Compound	Symmetry	System	Functional	Remark	Result
Sr(ClO4)2·4H2O	P-1	electrons	HSE06 with spin–orbit coupling	-	thermopower at 600 K for a doping level of 1e+18 cm⁻³ -506 μV/K; thermopower at 600 K for a doping level of 1e+19 cm⁻³ -310 μV/K; thermopower at 600 K for a doping level of 1e+20 cm⁻³ -134 μV/K
SrTa2O6	C2/m	electrons	HSE06 with spin–orbit coupling	-	thermopower at 600 K for a doping level of 1e+18 cm⁻³ -679 μV/K; thermopower at 600 K for a doping level of 1e+19 cm⁻³ -481 μV/K; thermopower at 600 K for a doping level of 1e+20 cm⁻³ -290 μV/K; thermopower at 600 K for a doping level of 1e+21 cm⁻³ -140 μV/K
monoclinic Cu2SnS3	-	p-type carriers	r²SCAN with spin–orbit coupling	The undoped crystal's own electrons and holes change the coefficient by 10 μV/K or more up to 10¹⁹ per cm³ at 300 K, up to 10²⁰ at 600 K and up to 10²⁰ at 900 K, and the second set's often at heavier doping and lower temperature too. Those values, of which some even have their sign reversed, hang on the gap, and on giving electrons and holes the same relaxation time. r2SCAN usually makes a gap too narrow. HSE06 gives these bands a gap of 0.57 eV	thermopower at 600 K for a doping level of 1e+18 cm⁻³ -14 μV/K; thermopower at 600 K for a doping level of 1e+19 cm⁻³ 25 μV/K; thermopower at 600 K for a doping level of 1e+20 cm⁻³ 194 μV/K; thermopower at 600 K for a doping level of 1e+21 cm⁻³ 115 μV/K
triclinic ordered Hf0.5Ti0.5O2	P-1, triclinic	conduction-band electrons	HSE06 with spin–orbit coupling	The electrons are so heavy that they may hop rather than move in bands, which the calculation assumes	thermopower at 600 K for a doping level of 1e+18 cm⁻³ -826 μV/K; thermopower at 600 K for a doping level of 1e+19 cm⁻³ -627 μV/K; thermopower at 600 K for a doping level of 1e+20 cm⁻³ -429 μV/K; thermopower at 600 K for a doping level of 1e+21 cm⁻³ -234 μV/K
orthorhombic Sr(OH)2	Pnma, orthorhombic	p-type carriers	r²SCAN with spin–orbit coupling	-	thermopower at 600 K for a doping level of 1e+18 cm⁻³ 794 μV/K; thermopower at 600 K for a doping level of 1e+19 cm⁻³ 596 μV/K; thermopower at 600 K for a doping level of 1e+20 cm⁻³ 398 μV/K; thermopower at 600 K for a doping level of 1e+21 cm⁻³ 205 μV/K
tetragonal SrSnTa2O7	I-4m2, tetragonal	conduction-band electrons	HSE06 with spin–orbit coupling	-	thermopower at 600 K for a doping level of 1e+18 cm⁻³ -547 μV/K; thermopower at 600 K for a doping level of 1e+19 cm⁻³ -350 μV/K; thermopower at 600 K for a doping level of 1e+20 cm⁻³ -164 μV/K; thermopower at 600 K for a doping level of 1e+21 cm⁻³ -36 μV/K
orthorhombic Tl2TiO3	Pnma, orthorhombic	p-type carriers	HSE06 with spin–orbit coupling	-	thermopower at 600 K for a doping level of 1e+18 cm⁻³ 778 μV/K; thermopower at 600 K for a doping level of 1e+19 cm⁻³ 580 μV/K; thermopower at 600 K for a doping level of 1e+20 cm⁻³ 381 μV/K; thermopower at 600 K for a doping level of 1e+21 cm⁻³ 177 μV/K
TmNiSb	F-43m	holes	HSE06	-	thermopower at 600 K for a doping level of 1e+18 cm⁻³ 197 μV/K; thermopower at 600 K for a doping level of 1e+19 cm⁻³ 315 μV/K; thermopower at 600 K for a doping level of 1e+20 cm⁻³ 153 μV/K; thermopower at 600 K for a doping level of 1e+21 cm⁻³ 45 μV/K
tetragonal K2Mg5Sn3	I4/mmm, tetragonal	p-type carriers	r²SCAN with spin–orbit coupling	The undoped crystal's own electrons and holes change the coefficient by 10 μV/K or more up to 10²¹ per cm³ at 300 K, up to 10²¹ at 600 K and up to 10²¹ at 900 K, and the second set's often at heavier doping and lower temperature too. Those values, of which some even have their sign reversed, hang on the overlap, and on giving electrons and holes the same relaxation time. r2SCAN can close a real gap. HSE06 gives these bands no gap	thermopower at 600 K for a doping level of 1e+18 cm⁻³ -29 μV/K; thermopower at 600 K for a doping level of 1e+19 cm⁻³ -28 μV/K; thermopower at 600 K for a doping level of 1e+20 cm⁻³ -20 μV/K; thermopower at 600 K for a doping level of 1e+21 cm⁻³ 34 μV/K
LiNbO3-type PbZnO3	-	p-type carriers	HSE06 with spin–orbit coupling	-	thermopower at 600 K for a doping level of 1e+18 cm⁻³ 818 μV/K; thermopower at 600 K for a doping level of 1e+19 cm⁻³ 620 μV/K; thermopower at 600 K for a doping level of 1e+20 cm⁻³ 422 μV/K; thermopower at 600 K for a doping level of 1e+21 cm⁻³ 228 μV/K
BiPdSbO6	P312	holes	HSE06 with spin–orbit coupling	-	thermopower at 600 K for a doping level of 1e+18 cm⁻³ 591 μV/K; thermopower at 600 K for a doping level of 1e+19 cm⁻³ 397 μV/K; thermopower at 600 K for a doping level of 1e+20 cm⁻³ 234 μV/K; thermopower at 600 K for a doping level of 1e+21 cm⁻³ 129 μV/K
monoclinic SrGe2O5	C2/c, monoclinic	p-type carriers	r²SCAN with spin–orbit coupling	-	thermopower at 600 K for a doping level of 1e+18 cm⁻³ 782 μV/K; thermopower at 600 K for a doping level of 1e+19 cm⁻³ 584 μV/K; thermopower at 600 K for a doping level of 1e+20 cm⁻³ 386 μV/K; thermopower at 600 K for a doping level of 1e+21 cm⁻³ 189 μV/K